Computed values

Q: What does SevenNet-0+D3(BJ) (machine-learned potential) give for Cd₂HgBe₂Te₅ (space group No. 160)?
A: The ΔEf is -0.23 eV atom⁻¹.

Task: estimate the GGA-PBEsol result for LaAuS2 (space group P21/m).
Answer: ΔEf -1.31 eV atom⁻¹

Q: What does HSE give for Zn₂C (space group No. 164)?
A: The ΔEf is 1.00 eV atom⁻¹.

Q: What does PET-OMat-S (machine-learned potential) give for Ti₃GaC (space group No. 221)?
A: The ΔEf is -0.65 eV atom⁻¹.

Task: estimate the MACE-MPA-0 (machine-learned potential) result for Hg₂Zn₃Se₄Te (space group No. 160).
Answer: ΔEf -0.45 eV atom⁻¹

Q: What does MACE-MPA-0 (machine-learned potential) give for Y₃TaO₇ (space group No. 63)?
A: The ΔEf is -3.56 eV atom⁻¹.

Task: estimate the r²SCAN result for RbO₃ (space group No. 4).
Answer: ΔEf -0.58 eV atom⁻¹

Q: What does HSE give for GdLiO₂ (space group No. 166)?
A: The ΔEf is -2.83 eV atom⁻¹.

Q: What does r²SCAN give for LiLuRuH₆ (space group No. 216)?
A: The ΔEf is -0.61 eV atom⁻¹.

Task: estimate the PET-OMat-S+D3(BJ) (machine-learned potential) result for AuHg₂AlS₄ (space group No. 121).
Answer: ΔEf -0.43 eV atom⁻¹

Q: What does SCAN+rVV10 give for CoSnF6 (space group R-3) (remark: doubtful: it includes the strain energy of another functional's geometry)?
A: The ΔEf is -2.50 eV atom⁻¹.

Task: estimate the GGA-PBEsol result for Zr₂VN (space group No. 71).
Answer: ΔEf -0.91 eV atom⁻¹

Task: estimate the HSE result for CsAgCdO₂ (space group No. 12) (remark: doubtful: it includes the strain energy of another functional's geometry).
Answer: ΔEf -0.67 eV atom⁻¹

Q: What does r2SCAN+D3(BJ)-ATM give for Zr3B4 (space group Immm)?
A: The ΔEf is -0.90 eV atom⁻¹.

Q: What does GGA-PBEsol give for SrLi₆F₈ (space group No. 148)?
A: The ΔEf is -3.08 eV atom⁻¹.

Q: What does DFT-LDA give for In₂GaAlP₄ (space group No. 25)?
A: The ΔEf is -0.35 eV atom⁻¹.

Task: estimate the AM05 result for Zn₄RhNi (space group No. 139) (remark: doubtful: it includes the strain energy of another functional's geometry).
Answer: ΔEf -0.09 eV atom⁻¹

Q: What does r2SCAN+SOC give for Hf₂TiS₃Se₂Te (space group No. 8) (remark: doubtful: it includes the strain energy of another functional's geometry)?
A: The ΔEf is -1.47 eV atom⁻¹.

Q: What does r2SCAN+rVV10 give for Hf₂Si₃C₅ (space group No. 119) (remark: doubtful: it includes the strain energy of another functional's geometry)?
A: The ΔEf is -0.24 eV atom⁻¹.

Task: estimate the r²SCAN result for CrGa₂Te₄ (space group No. 164) (remark: doubtful: it includes the strain energy of another functional's geometry).
Answer: ΔEf -0.40 eV atom⁻¹

Q: What does GGA-PBEsol give for BaSrCuAs₂ (space group No. 36)?
A: The ΔEf is -0.80 eV atom⁻¹.

Q: What does PET-OMAD-S (machine-learned potential) give for MgCd2HgS2Se2 (space group Pm)?
A: The ΔEf is -0.67 eV atom⁻¹.

Task: estimate the MS-B86bl result for SrMg₂InSn (space group No. 107) (remark: doubtful: it includes the strain energy of another functional's geometry).
Answer: ΔEf -0.41 eV atom⁻¹

Task: estimate the RPA@r2SCAN result for SnReS₄ (space group No. 8).
Answer: ΔEf -0.33 eV atom⁻¹

Q: What does HSE give for Sr2PbO4-type Cd₂SnO₄ (remark: doubtful: it includes the strain energy of another functional's geometry)?
A: The ΔEf is -1.38 eV atom⁻¹.

Task: estimate the r²SCAN result for CuHg₂GaS₄ (space group No. 82).
Answer: ΔEf -0.48 eV atom⁻¹

Task: estimate the GAM result for Ga6NP4As (space group R3).
Answer: ΔEf -0.24 eV atom⁻¹

Q: What does r²SCAN give for Na₃Li₂InO₄ (space group No. 5)?
A: The ΔEf is -1.57 eV atom⁻¹.

Q: What does r²SCAN give for MgCd₂SSe₂ (space group No. 36)?
A: The ΔEf is -1.04 eV atom⁻¹.

Task: estimate the OFR2 result for HfZrAsP (space group P-6m2) (remark: doubtful: it includes the strain energy of another functional's geometry).
Answer: ΔEf -1.36 eV atom⁻¹

Task: estimate the GAM result for RbFeTe₂ (space group No. 15).
Answer: ΔEf -0.36 eV atom⁻¹

Q: What does r2SCAN+rVV10 give for CrGa₂O₄ (space group No. 164)?
A: The ΔEf is -1.98 eV atom⁻¹.